Calculated properties

Compound & System & Method & Remark & Average high-frequency dielectric constant ε∞ \\
\hline
tetragonal (P42/nmc) HfO2 with Mg on 6.25% of the cation sites and W on 6.25% of the cation sites & stress-free, one quasi-random Hf28Mg2W2O64 cell & r2SCAN+rVV10 & not checked against measurements; the tetragonal cell is distorted, and is tetragonal only on average & 4.74 \\
tetragonal (P42/nmc) Hf0.5Zr0.5O2 co-doped with 3.12 at.% Ga and 3.12 at.% P (cation basis) & σ = 0, single SQS configuration, Hf15Zr15GaPO64 & DFT (LDA) & not checked against measurements & 5.30 \\
Pr-doped tetragonal (P42/nmc) Hf0.5Zr0.5O2 with Pr on 12.5% of cation sites and compensating vacancies on 3.12% of O sites & σ = 0, single SQS configuration, Hf14Zr14Pr4O62 & hybrid DFT (HSE06) & not checked against measurements & 4.51 \\
Hf0.5Zr0.5O2:(Y,V) in the polar Pca2₁ phase, on 9.38% and 9.38% of cation sites respectively & σ = 0, single SQS configuration, Hf13Zr13Y3V3O64 & r2SCAN+rVV10 & not checked against measurements; the polar phase is strongly distorted & 5.04 \\
Hf0.75Zr0.25O2 with the monoclinic P21/c structure, Al acceptors on 6.25% of the cation sublattice, O-site vacancies (1.56%) providing charge compensation & σ = 0, single SQS configuration, Hf23Zr7Al2O63 & DFT (LDA) & not checked against measurements & 4.94 \\
polar orthorhombic (Pca21) ZrO2 with Se on 3.12% of the anion sites & stress-free, Zr32O62Se2 cell & hybrid DFT (HSE06) & not checked against measurements & 4.98 \\
monoclinic (P21/c) HfO2 with Tb on 18.8% of the cation sites and compensating vacancies on 4.69% of the O sites & stress-free, one quasi-random Hf26Tb6O61 cell & DFT (r2SCAN) & not checked against measurements & 4.39 \\
HfO2:(Y,V) in the polar Pca2₁ phase, on 6.25% and 6.25% of cation sites respectively & σ = 0, single SQS configuration, Hf28Y2V2O64 & r2SCAN+rVV10 & not checked against measurements & 4.93 \\
ZrO2:N,Cl in the polar Pca21 orthorhombic phase, 1.56% N and 1.56% Cl anion-site substitution & variable-cell relaxation to zero stress, Zr32O62NCl supercell & DFT (LDA) & not checked against measurements & 5.60 \\
Ho-doped tetragonal (P42/nmc) HfO2 with Ho on 18.8% of cation sites and compensating vacancies on 4.69% of O sites & σ = 0, single SQS configuration, Hf26Ho6O61 & DFT (r2SCAN) & not checked against measurements; the tetragonal cell is distorted, and is tetragonal only on average; nearer to cubic than to tetragonal & 4.58 \\
P42/nmc tetragonal ZrO2:(Y,Cl), Y on 6.25% of cation sites, Cl on 3.12% of anion sites & σ = 0, single SQS configuration, Zr30Y2O62Cl2 & r2SCAN+rVV10 & not checked against measurements; the tetragonal cell is distorted, and is tetragonal only on average & 5.03 \\
tetragonal (P42/nmc) Hf0.5Zr0.5O2 co-doped with 6.25 at.% Al and 6.25 at.% P (cation basis) & σ = 0, single SQS configuration, Hf14Zr14Al2P2O64 & hybrid DFT (HSE06) & not checked against measurements; the tetragonal cell is distorted, and is tetragonal only on average & 4.36 \\